At the PBEsol level, Zr4CN3 in C2/m shows a bulk modulus B of 254 GPa. At the PBE level, a substitutional N impurity at the C site (next to 6 V) in MnVCS in P3m1, #156 (N doping level: 12.5%) shows a D(E) averaged from about 0.4 eV below to about 0.4 eV above E_F of 0.715 states/eV per atom, a spin polarization ratio near the Fermi energy of 4.37 %, a total spin moment per cell of 14.33 Bohr magnetons and a highest spin moment of any atom of 2.188 Bohr magnetons. At the MACE-MPA-0 (machine-learned potential) level, a neutral missing Ti atom in AlB2-type TiB₂ (B-rich limit, 24-atom supercell) shows a defect formation energy of 1.90 eV. According to PBEsol, Bi substituting for Si in NiSi2 in Fm-3m (1 in 16) has a D(E) averaged from about 0.4 eV below to about 0.4 eV above E_F of 0.314 states/eV per atom. According to optB88-vdW, a two-dimensional structure of beta-ZrNCl (2-layer stack) has a m_e* of 0.57 mₑ. According to PBEsol, Zn₃S₂Se (100) in Imm2, #44 (7.7 Å slab) has an ionisation energy of 5.93 eV. At the LAK level, a substitutional Cr impurity at the Mn site (site 1 of 2) in Mn₂Pt₂SnSb in R3m, #160 (Cr doping level: 25%) shows a D(E) averaged from about 0.4 eV below to about 0.4 eV above E_F of 0.423 states/eV per atom, a spin polarization ratio near the Fermi energy of 24.74 %, a total spin moment per cell of 14.69 Bohr magnetons and a highest spin moment of any atom of 4.038 Bohr magnetons. According to PBE, a neutral Al-on-Ni antisite defect in IrNiCuAl₃ in P4mm, #99 (24-atom simulation cell) has a D(E) averaged from about 0.4 eV below to about 0.4 eV above E_F of 0.324 states/eV per atom.